Crystal & System & Method & Remark & Result \\
\hline
bulk AlAs (F-43m) in which 3.12% of the aluminum sites are occupied by carbon (impurity density 6.8×10²⁰ cm⁻³) & non-SOC calculation, ordered array of neutral impurities, host at its undoped r2SCAN lattice constants & TASK on r2SCAN geometries & not checked against measurements & C character of the CBM 6.5 %; conduction band edge spin splitting (minority minus majority) 0.062 eV \\
individual In atom on the (211) surface of W & - & transition-state theory on RPBE with PBEsol's prefactor & the same calculation in r2SCAN+rVV10 missed its lab check on barriers & hop frequency per pathway in the second easiest direction at 25 °C 0.00092 s⁻¹; hop frequency per pathway in the second easiest direction at 100 °C 1.3 s⁻¹; hop frequency per pathway in the second easiest direction at 250 °C 5000 s⁻¹; hop frequency per pathway in the second easiest direction at 400 °C 490000 s⁻¹ \\
freestanding (001)-oriented antipolar Pbca Hf$_{0.5}$Zr$_{0.5}$O$_2$ thin film with a thickness of 6 cation layers & 10.0 × 5.2 × 5.1 Å indexing cell, Hf,Zr alternating planes, bare, 1 Sr_Hf with 1 V_O per 53 Å² cell, surface-cation-layer dopants & one-shot HSE06 on r2SCAN+rVV10 orbitals and geometries & the same calculation in r2SCAN+rVV10 missed its lab check; the doped film is only metastable with the dopants in the middle; includes a rearrangement of a face with the dopants in the middle & Sr segregation energy relative to the central layer of the film, negative for favorable segregation -1.940 eV per Sr \\
In$_2$O$_3$ in the amorphous phase & metal with a share of the trapped electrons at an O vacancy holding one H (charge -1; with two electrons trapped on metals) & HSE06 on r2SCAN geometries & such values missed their lab check, which had only other elements; a learned potential made the glass; most sites may ionize in a larger cell; some sites aren't minima in HSE06; some sites include a lasting rearrangement of the glass; most sites are probably less stable than at charge +1 & site-averaged magnitude of C_Q for ¹¹⁵In (17 sites with In in that position) 235 MHz; ¹¹⁵In nuclear quadrupole coupling constant C_Q (absolute value, minimum over 17 indium sites) 86 MHz; ¹¹⁵In C_Q magnitude (max. of 17 In sites) 405 MHz; ¹¹⁵In C_Q magnitude std. dev. (1σ, 17 In sites) 75 MHz; absolute value of C_Q(¹¹⁵In), averaged over the 3 sites with 3-fold oxygen coordination 334 MHz; absolute value of C_Q(¹¹⁵In), averaged over the 8 sites with 4-fold oxygen coordination 225 MHz \\